Computed values

orthorhombic Ca2Ru3Ir2B4 (space group Fmmm, no. 69)
functional: DFT-r2SCAN
Fermi-level density of states g(EF) in the presence of SOC: 0.55 per eV per atom
atomisation energy per atom including spin-orbit effects: 5.93 eV atom⁻¹

orthorhombic Zr3OsCu (space group Cmcm, no. 63)
functional: DFT-r2SCAN
Fermi-level density of states g(EF) in the presence of SOC: 0.82 per eV per atom
atomisation energy per atom including spin-orbit effects: 6.00 eV atom⁻¹

tetragonal Zr2CrPt9 (space group P4/mmm, no. 123)
functional: DFT-r2SCAN
Fermi-level density of states g(EF) in the presence of SOC: 0.67 per eV per atom
atomisation energy per atom including spin-orbit effects: 5.90 eV atom⁻¹

orthorhombic MgAg5Au6 (space group Cmmm, no. 65)
functional: DFT-r2SCAN
Fermi-level density of states g(EF) in the presence of SOC: 0.27 per eV per atom

orthorhombic Zr2AuO (space group Cmcm, no. 63)
functional: DFT-r2SCAN
Fermi-level density of states g(EF) in the presence of SOC: 0.53 per eV per atom

ScHfPt4Ge2 (space group Amm2)
functional: DFT-r2SCAN
Fermi-level density of states g(EF) in the presence of SOC: 0.28 per eV per atom

orthorhombic Cs2Zn3SnAs4 (space group C222, no. 21)
functional: r2SCAN+rVV10
Fermi-level density of states g(EF) in the presence of SOC: 0.02 per eV per atom

hexagonal BiTi4N2S (space group P-6m2, no. 187)
functional: DFT-r2SCAN
Fermi-level density of states g(EF) in the presence of SOC: 0.48 per eV per atom

tetragonal SrPdPtAl2 (space group P4/nmm, no. 129)
functional: DFT-r2SCAN
Fermi-level density of states g(EF) in the presence of SOC: 0.45 per eV per atom

TaReSi (space group Ima2)
functional: DFT-r2SCAN
Fermi-level density of states g(EF) in the presence of SOC: 0.33 per eV per atom

PbCePdS3 (space group P21/m)
functional: DFT-r2SCAN
Fermi-level density of states g(EF) in the presence of SOC: 0.45 per eV per atom

orthorhombic Mo2NiPt (space group Pmm2, no. 25)
functional: DFT-r2SCAN
Fermi-level density of states g(EF) in the presence of SOC: 0.74 per eV per atom

orthorhombic MgIrPdZn (space group Pmmm, no. 47)
functional: DFT-r2SCAN
Fermi-level density of states g(EF) in the presence of SOC: 0.27 per eV per atom

tetragonal PdAgAu2 (space group P4/mmm, no. 123)
functional: DFT-r2SCAN
Fermi-level density of states g(EF) in the presence of SOC: 0.30 per eV per atom

orthorhombic LaRh2Bi3 (space group Pmc2_1, no. 26)
functional: DFT-r2SCAN
Fermi-level density of states g(EF) in the presence of SOC: 0.58 per eV per atom

monoclinic Zr4Co2In4Sn (space group P2/m, no. 10)
functional: DFT-r2SCAN
Fermi-level density of states g(EF) in the presence of SOC: 0.28 per eV per atom

C40 TaGe2
functional: DFT-r2SCAN
Fermi-level density of states g(EF) in the presence of SOC: 0.36 per eV per atom

BaPt2Zn5 (space group Immm)
functional: DFT-r2SCAN
Fermi-level density of states g(EF) in the presence of SOC: 0.44 per eV per atom

tetragonal Mg2Pt (space group I4/mcm, no. 140)
functional: DFT-r2SCAN
Fermi-level density of states g(EF) in the presence of SOC: 0.24 per eV per atom
atomisation energy per atom including spin-orbit effects: 3.57 eV atom⁻¹

orthorhombic Ag14AuAs (space group Amm2, no. 38)
functional: DFT-r2SCAN
Fermi-level density of states g(EF) in the presence of SOC: 0.29 per eV per atom

cubic MgIr2Al (space group Fm-3m, no. 225)
functional: DFT-r2SCAN
Fermi-level density of states g(EF) in the presence of SOC: 0.28 per eV per atom
atomisation energy per atom including spin-orbit effects: 5.25 eV atom⁻¹

cubic MnPt7 (space group Fm-3m, no. 225)
functional: DFT-r2SCAN
Fermi-level density of states g(EF) in the presence of SOC: 1.06 per eV per atom
atomisation energy per atom including spin-orbit effects: 5.17 eV atom⁻¹

monoclinic Li2ScOsO6 (space group P2_1/c, no. 14)
functional: DFT-r2SCAN
Fermi-level density of states g(EF) in the presence of SOC: 0.35 per eV per atom
atomisation energy per atom including spin-orbit effects: 5.30 eV atom⁻¹

Ca2RhPt3Al4 (space group P-4m2)
functional: DFT-r2SCAN
Fermi-level density of states g(EF) in the presence of SOC: 0.35 per eV per atom
atomisation energy per atom including spin-orbit effects: 4.99 eV atom⁻¹